Computed values

At the HSEsol level, tetragonal barium cyanamide shows a calculated band gap E$_{g}$ of 3.8 eV.